DFT results

Formula & Space group & Theory & Average DOS within approximately ±0.2 eV of the Fermi level [states/eV per atom] \\
\hline
Te & #51 & PW91 & 0.556 \\